With DFT (PBEsol), we obtain for Sc3S4 [Cmmm] (wavelength: 1064, thickness: 10) a difference in %R between polarizations (λ = 1064 nm) of 69 points.
With r2SCAN+rVV10, we obtain for K3SnBi2 [Cmcm] (wavelength: 1064, thickness: 10) a difference in %R between polarizations (λ = 1064 nm) of 80 points.
Calculations on Ca2ZrN2 [R-3m] with r2SCAN+rVV10 yield a difference in %R between polarizations (λ = 1064 nm) of 55 points.
With r2SCAN+rVV10, we obtain for K3C4S [P3m1] a difference in %R between polarizations (λ = 1064 nm) of 68 points.